First-principles data

Formula	System	Theory	Remark	Result
As dangling bond backed by two Ga and one As, near the Al$_2$O$_3$/As-terminated GaAs(001) interface	1.2 Å into the GaAs from interface 1, the upper As-terminated (001) face of GaAs against Al2O3, total charge 0, reaction: among the atoms of As• + HCl, a step that breaks Cl-H and forms As-H	r2SCAN+rVV10	one path at one site in one model; a more direct path may be much lower; not checked against measurements	E$_{TS}$ − E$_{IS}$ 0.05 eV; E$_{TS}$ − E$_{FS}$ 1.78 eV
O vacancy near the interface between monoclinic HfO$_2$(001) and amorphous SiO$_2$, HfO$_2$ on top	6.0 Å into the amorphous SiO2 from interface 1, total charge 0, reaction: Si-Si + NH3 → Si-NH2 + H-Si	r2SCAN+rVV10	one path at one site in one model; not checked against measurements	E$_{TS}$ − E$_{IS}$ 1.84 eV; E$_{TS}$ − E$_{FS}$ 2.22 eV; energy change of the reaction (products minus reactants) -0.38 eV
regular In-O bond near the interface of Al2O3 on In-terminated InP(001)	0.5 Å into the amorphous Al2O3 from interface 1, the upper cation-terminated (001) face of InP against Al2O3, total charge 0, reaction: In-O + H2 → In-H + H-O	RPBE	one path at one site in one model; the bonds that change differ from those named; may include a change elsewhere in the stack; not checked against measurements	E$_{TS}$ − E$_{IS}$ 0.24 eV
Si dangling bond back-bonded to three C atoms near the SiO$_2$/4H-SiC(11$\bar{2}$0) interface	0.8 Å into the 4H-SiC from interface 1, total charge 0, reaction: Si-H + HF → Si-F + H2	hybrid DFT (HSE06)	one path at one site in one model; an end point may not be fully relaxed; not checked against measurements	E$_{TS}$ − E$_{IS}$ 2.06 eV; E$_{TS}$ − E$_{FS}$ 1.46 eV; energy change of the reaction (products minus reactants) 0.61 eV
silicon dangling bond backed by one germanium, one oxygen and one silicon atom near the interface of HfO$_2$/SiO$_2$ on Si$_{0.5}$Ge$_{0.5}$(001) strained to the silicon lattice	0.7 Å into the Si0.5Ge0.5 from interface 1, the upper (001) face of Si0.5Ge0.5 against SiO2, total charge 0, reaction: Si• + NH3 → Si-NH2 + H	DFT (r2SCAN)	one path at one site in one model; the released atom ends up bonded, not free; not checked against measurements	E$_{TS}$ − E$_{IS}$ 2.81 eV; E$_{TS}$ − E$_{FS}$ 1.56 eV; energy change of the reaction (products minus reactants) 1.25 eV
normal Si-O bond in the near-interface region of the Si$_4$O$_5$N$_2$/Si(001) stack	1.4 Å into the amorphous Si4O5N2 from interface 1, total charge 0, reaction: among the atoms of Si-O + H2O, a step that breaks O-H and forms Si-O and O-H	hybrid DFT (HSE06)	one path at one site in one model; a more direct path may be much lower; an end point may not be fully relaxed; not checked against measurements	E$_{TS}$ − E$_{IS}$ 1.94 eV; E$_{TS}$ − E$_{FS}$ 1.02 eV
an O vacancy near the interface of amorphous Al2O3 on monolayer WSe2	1.7 Å into the amorphous Al2O3 from interface 1, total charge +2, reaction: H in the O vacancy + H on a nearby anion → the vacancy + H2	HSE06+D3(BJ)	one path at one site in one model; may include a change elsewhere in the stack; a higher saddle may be missing; more than one step, with one saddle converged; the reactants have a lower arrangement; not checked against measurements	E$_{TS}$ − E$_{IS}$ 1.15 eV
near-interface Si dangling bond with three Si back-bonds at SiO$_2$/Si(001)	0.7 Å into the Si from interface 2, total charge 0, reaction: Si-H + H2O → Si-OH + H2	HISS	one path at one site in one model; not checked against measurements	E$_{TS}$ − E$_{IS}$ 1.84 eV; E$_{TS}$ − E$_{FS}$ 1.99 eV; energy change of the reaction (products minus reactants) -0.15 eV
interfacial Ge dangling bond (Si₂Ge back-bonds) at SiO$_2$ on unstrained Si$_{0.75}$Ge$_{0.25}$(001)	1.4 Å into the Si0.75Ge0.25 from interface 1, total charge 0, reaction: Ge• + H2O → Ge-OH + H	HISS	one path at one site in one model; the bonds that change differ from those named; the released atom ends up bonded, not free; more than one step, with one saddle converged; not checked against measurements	E$_{TS}$ − E$_{IS}$ 1.97 eV
twofold-coordinated O with a dangling bond (bonded to two Hf) near the a-HfO$_2$/monolayer-WSe$_2$ interface	1.5 Å into the amorphous HfO2 from interface 1, total charge 0, reaction: O-H + H′2 → O-H′ + HH′	HSE06+D3(BJ)	one path at one site in one model; HSE06 and r2SCAN have different tops; not checked against measurements	E$_{TS}$ − E$_{IS}$ 1.98 eV; E$_{TS}$ − E$_{FS}$ 1.91 eV
GeO$_2$/Ge(001) interface with a nearby oxygen vacancy	1.9 Å into the amorphous GeO2 from interface 1, total charge 0, reaction: Ge-Ge + H2O → Ge-OH + H-Ge	RPBE	one path at one site in one model; may include a change elsewhere in the stack; not checked against measurements	E$_{TS}$ − E$_{IS}$ 1.57 eV
a Si dangling bond (backed by two Si and one O) near the interface of HfSiO4 on Si(001)	0.7 Å into the Si from interface 1, the upper (001) face of Si against HfSiO4, total charge 0, reaction: Si-H + H′2 → Si-H′ + HH′	RPBE	one path at one site in one model; the same calculation in HSE06 missed its lab check	E$_{TS}$ − E$_{IS}$ 2.02 eV
a Ga dangling bond (backed by three N) near the interface of SiO2 on the polar faces of GaN	0.7 Å into the GaN from interface 1, the Ga face, (0001), of GaN against SiO2, total charge 0, reaction: among the atoms of Ga-H + H2O, a step that breaks Ga-H and O-H and forms Ga-O, Ga-H and H-H	hybrid DFT (HSE06)	one path at one site in one model; a more direct path may be much lower; not checked against measurements	E$_{TS}$ − E$_{IS}$ 1.05 eV; E$_{TS}$ − E$_{FS}$ 0.04 eV
a regular O atom near the interface of SiO2 on Si0.5Ge0.5(001) strained to Si	0.5 Å into the amorphous SiO2 from interface 2, total charge +1, reaction: H in a bond of the channel → H on the interface's O	HISS	one path at one site in one model; more than one step, with one saddle converged; not checked against measurements	E$_{TS}$ − E$_{IS}$ 1.65 eV; E$_{TS}$ − E$_{FS}$ 1.37 eV
near-interface Si dangling bond with three Si back-bonds at HfO$_2$/Si(001)	0.7 Å into the Si from interface 2, the lower (001) face of Si against HfO2, total charge 0, reaction: Si-H + NH3 → Si-NH2 + H2	r2SCAN+rVV10	one path at one site in one model; an end point may not be fully relaxed; more than one step, with one saddle converged; not checked against measurements	E$_{TS}$ − E$_{IS}$ 1.15 eV
gallium dangling bond back-bonded to three nitrogen atoms near the interface of HfO$_2$ with the (0001) surface of GaN	0.7 Å into the GaN from interface 1, the Ga face, (0001), of GaN against HfO2, total charge 0, reaction: Ga-H + HF → Ga-F + H2	DFT (r2SCAN)	one path at one site in one model; not checked against measurements	E$_{TS}$ − E$_{IS}$ 0.65 eV; E$_{TS}$ − E$_{FS}$ 1.14 eV; energy change of the reaction (products minus reactants) -0.49 eV
As DB [one Al, one Ga, one In back-bonded] near the Al$_2$O$_3$/As-terminated In$_{0.5}$Ga$_{0.5}$As(001) interface	1.1 Å into the In0.5Ga0.5As from interface 1, the upper As-terminated (001) face of In0.5Ga0.5As against Al2O3, total charge 0, reaction: As-H + H′2 → As-H′ + HH′	HISS	one path at one site in one model; an end point may not be fully relaxed; more than one step, with one saddle converged; not checked against measurements	E$_{TS}$ − E$_{IS}$ 1.05 eV; E$_{TS}$ − E$_{FS}$ 1.05 eV